## Cu4 P2 Sc1 (P4₂/mnm, tetragonal), neutral phosphorus monovacancy, 28-atom cell, from the pure elements
GAM results
remark: doubtful: it includes the strain energy of another functional's geometry
defect formation energy: 1.8 eV

## α-cristobalite germanium dioxide, neutral hydrogen interstitial, 24-atom cell, Ge-rich
PET-OMat-S (machine-learned potential) results
defect formation energy: 0.8 eV

## Al2 As6 Ga3 In1 (Pm, monoclinic), neutral arsenic monovacancy (site 2 of 6), 48-atom cell, from the pure elements
PET-OMAD-S (machine-learned potential) results
defect formation energy: 3.4 eV

## Ag1 In1 Mg3 (Pm3̄m, cubic), neutral silver antisite on the indium site, 30-atom cell, from the pure elements
PET-OMAD-S (machine-learned potential) results
defect formation energy: -0.3 eV